Calculated properties

Ca2Pd7Al12 [P-6] by DFT (r2SCAN) → plasma frequency 3.80 eV, rms Fermi velocity 5.30 ×10⁵ m/s, resistivity times mean free path 20.4 ×10⁻¹⁶ Ω m², lowest plasma frequency 2.65 eV, highest plasma frequency 5.42 eV, resistivity times mean free path along best axis 11.3 ×10⁻¹⁶ Ω m²